First-principles data

r2SCAN meta-GGA gives the 13 O atoms (those within 4 Å of the defect) at an O vacancy holding one H (charge -1; as H on metal; the missing O was bonded to 1 In and 3 Zn; nearest metals Zn at 1.7 Å, Zn at 1.9 Å, In at 2.1 Å, Zn at 2.6 Å and Zn at 2.9 Å) in amorphous ternary oxide containing indium and zinc in a mole ratio of 1 to 5 (remark: not checked against measurements; a learned potential made the glass; it may ionize in a larger cell; metals trap two of the electrons, and in HSE06 such forms are almost never as stable as charge +1; without the cell's charged background, about 0.2 eV higher per unit of positive charge) an initial-state contribution to the mean oxygen 1s binding-energy shift from the same atoms in the absence of the defect of -0.14 eV. r2SCAN meta-GGA predicts that the 12 O atoms (those within 4 Å of the defect) at interstitial H (charge -1; as H on metal; nearest metals Zn at 1.6 Å, Zn at 1.7 Å, Zn at 2.0 Å, Zn at 2.7 Å and Zn at 3.4 Å) in amorphous Ga-Zn oxide (Ga:Zn = 1:2) (remark: not checked against measurements; a learned potential made the glass; usually not the lowest form at this charge; without the cell's charged background, about 0.2 eV higher per unit of positive charge) has an initial-state contribution to the mean oxygen 1s binding-energy shift from the same atoms in the absence of the defect of -0.24 eV. r2SCAN meta-GGA gives the 11 O atoms (those within 4 Å of the defect) at an O vacancy holding one H (charge +1; as H on metal; the missing O was bonded to 1 In and 2 Ga; nearest metals Ga at 1.8 Å, In at 2.3 Å, Zn at 2.8 Å, Zn at 2.8 Å and Zn at 3.1 Å) in amorphous indium gallium zinc oxide with an atomic ratio of In:Ga:Zn = 1:2:1 (remark: not checked against measurements; a learned potential made the glass; without the cell's charged background, about 0.2 eV higher per unit of positive charge) an initial-state contribution to the mean oxygen 1s binding-energy shift from the same atoms in the absence of the defect of -0.01 eV. r2SCAN meta-GGA predicts that the 15 O atoms (those within 4 Å of the defect) at an O vacancy holding one H (charge -1; as H on metal; the missing O was bonded to 3 In and 1 Ga; nearest metals In at 1.9 Å, In at 2.0 Å, Ga at 2.1 Å, In at 2.7 Å and Ga at 3.7 Å) in amorphous In-Ga oxide (In:Ga = 3:1) (remark: not checked against measurements; a learned potential made the glass; it may ionize in a larger cell; metals trap two of the electrons, and in HSE06 such forms are almost never as stable as charge +1; without the cell's charged background, about 0.2 eV higher per unit of positive charge) has an initial-state contribution to the mean oxygen 1s binding-energy shift from the same atoms in the absence of the defect of 0.06 eV. r2SCAN meta-GGA predicts that the 19 non-hydroxyl O atoms (those within 4 Å of the defect) at an O vacancy holding two H (charge +2; as one H on metal and a hydroxyl; the missing O was bonded to 1 In and 2 Ga; nearest metals Ga at 1.9 Å, In at 1.9 Å, Ga at 3.1 Å, Ga at 3.2 Å and Ga at 3.6 Å) in amorphous indium gallium zinc oxide with an atomic ratio of In:Ga:Zn = 2:3:1 (remark: not checked against measurements; a learned potential made the glass; includes a lasting rearrangement of the glass; without the cell's charged background, about 0.2 eV higher per unit of positive charge) has an initial-state contribution to the mean oxygen 1s binding-energy shift from the same atoms in the absence of the defect of 0.02 eV. r2SCAN meta-GGA gives the 11 O atoms (those within 4 Å of the defect) at an O vacancy (charge +2; the missing O was bonded to 3 In and 1 Zn; nearest metals In at 2.2 Å, In at 2.3 Å, Zn at 2.7 Å, In at 2.7 Å and In at 3.4 Å) in amorphous ternary oxide containing indium and zinc in a mole ratio of 5 to 1 (remark: not checked against measurements; a learned potential made the glass; without the cell's charged background, about 0.2 eV higher per unit of positive charge) an initial-state contribution to the mean oxygen 1s binding-energy shift from the same atoms in the absence of the defect of 0.09 eV. r2SCAN meta-GGA predicts that the 12 O atoms (those within 4 Å of the defect) at an O vacancy (charge 0; the missing O was bonded to 2 In, 1 Ga and 1 Zn; nearest metals Ga at 1.5 Å, In at 2.1 Å, In at 2.6 Å, Zn at 2.9 Å and Zn at 3.0 Å) in amorphous indium gallium zinc oxide with an atomic ratio of In:Ga:Zn = 3:2:1 (remark: not checked against measurements; a learned potential made the glass) has an initial-state contribution to the mean oxygen 1s binding-energy shift from the same atoms in the absence of the defect of -0.03 eV. r2SCAN meta-GGA gives the 13 O atoms (those within 4 Å of the defect) at an O vacancy (charge 0; the missing O was bonded to 4 In; nearest metals In at 1.8 Å, In at 1.9 Å, In at 1.9 Å, In at 3.6 Å and In at 3.7 Å) in amorphous indium gallium zinc oxide with an atomic ratio of In:Ga:Zn = 5:1:3 (remark: not checked against measurements; a learned potential made the glass) an initial-state contribution to the mean oxygen 1s binding-energy shift from the same atoms in the absence of the defect of -0.01 eV. r2SCAN meta-GGA gives the 14 non-hydroxyl O atoms (those within 4 Å of the defect) at interstitial H (charge -1; as a hydroxyl; nearest metals Ga at 2.4 Å, Ga at 2.5 Å, Ga at 2.6 Å, Ga at 3.0 Å and In at 3.1 Å) in amorphous indium gallium zinc oxide with an atomic ratio of In:Ga:Zn = 1:4:1 (remark: not checked against measurements; a learned potential made the glass; metals trap two of the electrons, and in HSE06 such forms are almost never as stable as charge +1; without the cell's charged background, about 0.2 eV higher per unit of positive charge) an initial-state contribution to the mean oxygen 1s binding-energy shift from the same atoms in the absence of the defect of 0.01 eV. r2SCAN meta-GGA gives the 12 O atoms (those within 4 Å of the defect) at interstitial H (charge -1; as H on metal; nearest metals In at 1.8 Å, Ga at 1.9 Å, Zn at 2.5 Å, Zn at 3.2 Å and In at 3.3 Å) in amorphous In-Ga-Zn oxide (In:Ga:Zn = 2:1:3) (remark: not checked against measurements; a learned potential made the glass; usually not the lowest form at this charge; includes a lasting rearrangement of the glass; without the cell's charged background, about 0.2 eV higher per unit of positive charge) an initial-state contribution to the mean oxygen 1s binding-energy shift from the same atoms in the absence of the defect of -0.11 eV. r2SCAN meta-GGA gives the 10 O atoms (those within 4 Å of the defect) at an O vacancy (charge 0; the missing O was bonded to 4 In; nearest metals In at 1.9 Å, In at 2.0 Å, In at 2.4 Å, In at 2.5 Å and In at 3.6 Å) in In2O3 in the amorphous state (remark: not checked against measurements; a learned potential made the glass; it may ionize in a larger cell) an initial-state contribution to the mean oxygen 1s binding-energy shift from the same atoms in the absence of the defect of 0.13 eV. r2SCAN meta-GGA gives the 11 O atoms (those within 4 Å of the defect) at interstitial H (charge -1; as H on metal; nearest metals In at 1.9 Å, In at 2.0 Å, Zn at 2.8 Å, In at 2.9 Å and Zn at 3.1 Å) in amorphous ternary oxide containing indium and zinc in a mole ratio of 1 to 2 (remark: not checked against measurements; a learned potential made the glass; usually not the lowest form at this charge; without the cell's charged background, about 0.2 eV higher per unit of positive charge) an initial-state contribution to the mean oxygen 1s binding-energy shift from the same atoms in the absence of the defect of -0.16 eV.